We ran r²SCAN on SnRuSbO6 in P42nm and found that its shear elastic modulus is 97.4 GPa, its elastic modulus is 255 GPa, its Poisson coefficient is 0.31, its density is 6.99 g/cc, its incompressibility K is 220 GPa and its AU is 2.0.
We ran r2SCAN+rVV10 on Y3InSe2 in Immm and found that its elastic tensor component C11 is 119 GPa, its elastic tensor component C12 is 17.5 GPa, its elastic tensor component C13 is 73.9 GPa, its elastic tensor component C22 is 170 GPa, its elastic tensor component C23 is 19.2 GPa and its elastic tensor component C33 is 128 GPa.
We ran r²SCAN on barium plutonium nitride (BaPuN2) in P63/mmc and found that its unscreened plasma frequency is 0.31 eV, its rms electron group velocity at EF is 1.85 ×10⁵ m/s, its plasma frequency along the direction where it is lowest is 0.19 eV, its ωp,max is 0.46 eV, its ρλ product along the best axis is 505 ×10⁻¹⁶ Ω m² and its charge-current spin polarization Pj is 100 %.
We ran HSE on iron ruthenium iodide (Fe2RuI8) in C2/m and found that its calculated band gap is 1.42 eV.
When Sc2Pt9Ge in P4/mmm is calculated with r²SCAN, the calculated Eg^SOC is 0.00 eV.
When Cu4Au4Zn3 in Immm is calculated with r²SCAN, the unscreened plasma frequency is 7.85 eV, the rms electron group velocity at EF is 11.2 ×10⁵ m/s, the electrical resistivity times electron MFP is 9.13 ×10⁻¹⁶ Ω m², the plasma frequency along the direction where it is lowest is 7.35 eV, the ωp,max is 8.24 eV and the ρλ product along the best axis is 8.06 ×10⁻¹⁶ Ω m².
We ran r²SCAN on BaBe2(BO3)F3 in P63 and found that its n-type DOS effective mass is 0.63 m_e, its electron effective density of states (Nc) at 300 K is 1.3e+19 cm^-3, its energy separation to the next conduction band is 0.87 eV, its mh is 5.0 m_e, its m*_DOS,h is 8.2 m_e and its Nv at 300 K is 5.9e+20 cm^-3.
When lanthanum rhodium gallium germanide (La2Rh4GaGe3) in P-4m2 is calculated with r²SCAN (remark: metallic, and in good metals electrons carry most of the heat), the electronic part of the thermal conductivity at 300 K derived from the electrical resistivity via the W–F law is 9.6 W/m·K, the bulk modulus divided by modulus of rigidity is 3.47, the longitudinal sound velocity is 4.68 km/s, the shear sound velocity is 2.14 km/s, the average speed of sound is 2.41 km/s, the Debye temperature (ΘD) is 271 K and the minimum phonon thermal conductivity is 0.71 W/m·K.
We ran r²SCAN on AgIn5Ga4 intermetallic in P4/mmm and found that its ρλ along the worst axis is 11.2 ×10⁻¹⁶ Ω m².
We ran r2SCAN+rVV10 on C3H9AsN6O4 in P-1 and found that its effective mass mn* for electrons 8° away from the a axis is 0.79 m_e, its electron effective mass at 9° from the normal to the ac plane is 1.2 m_e and its effective electron mass at 4° to the ab-plane normal is 3.0 m_e.
We ran r²SCAN on YZr2Zn9 intermetallic in R-3m and found that its V/N is 16.5 Å^3/atom.
When lithium magnesium aluminum hydride (LiMgAlH6) in P321 is calculated with r2SCAN shifted to the HSE06 gap, the threshold energy for direct absorption of 1 per micrometer is 5.23 eV, the calculated energy difference ΔE (absorption onset minus band gap) is 0.69 eV, the threshold energy for direct absorption of 10 per micrometer is 5.76 eV, the absorption coefficient at 589 nm from direct transitions is 0.00 per μm and the limiting efficiency of a 0.5-micrometre-thick solar cell based on the direct absorption spectrum is 0.0 %.
We ran r²SCAN on TlMnHfS3 in Cmcm and found that its net magnetization is 0.00 Bohr magnetons per atom.
When Sr2IrPt3Ga4 intermetallic in P-4m2 is calculated with r²SCAN, the unscreened plasma frequency is 3.98 eV, the rms electron group velocity at EF is 5.72 ×10⁵ m/s, the electrical resistivity times electron MFP is 18.6 ×10⁻¹⁶ Ω m², the plasma frequency along the direction where it is lowest is 3.22 eV, the ωp,max is 4.31 eV and the ρλ product along the best axis is 15.4 ×10⁻¹⁶ Ω m².
When WMo2Fe intermetallic in Cmm2 is calculated with r²SCAN, the ρλ along the worst axis is 28.5 ×10⁻¹⁶ Ω m².
We ran r²SCAN on YNi2Ga3 intermetallic in P6/mmm and found that its shear elastic modulus is 75.7 GPa, its elastic modulus is 189 GPa, its Poisson coefficient is 0.25, its density is 7.48 g/cc, its incompressibility K is 126 GPa and its AU is 0.06.
When SrRh2Cu4 in I4/mmm is calculated with r²SCAN, the real part of the dielectric function at 633 nm is -4.4 and the Im(ε) at 633 nm is 19.
We ran r2SCAN+rVV10 on Rb5SbS4Br2 in Amm2 and found that its calculated band gap is 2.74 eV.
We ran r2SCAN+rVV10 on K2MgBr3F in Immm and found that its effective mass of holes in the a direction is 0.53 m_e, its b-axis hole effective mass is 4.9 m_e and its mh* (∥ c) is 9.2 m_e.
We ran r²SCAN on lanthanum palladium antimonide (LaPd6Sb3) in P1 and found that its V/N is 19.8 Å^3/atom.
When MgMnNiRh in F-43m is calculated with r²SCAN, the spontaneous magnetization is 0.98 T and the spin polarisation P(EF) is -12 %.
We ran r²SCAN on Bi2GeO5 in Cm and found that its Ge quadrupolar coupling magnitude is 34.1 MHz and its maximum germanium nuclear quadrupole resonance (NQR) frequency is 5.61 MHz.
When potassium copper nickel fluoride (K4CuNi3F12) in Im-3m is calculated with r2SCAN+U, the ΔEf is -2.59 eV per atom.
When calcium palladium germanide (CaPd5Ge2) in Immm is calculated with r²SCAN, the real part of the dielectric function at 633 nm is -4.7 and the Im(ε) at 633 nm is 18.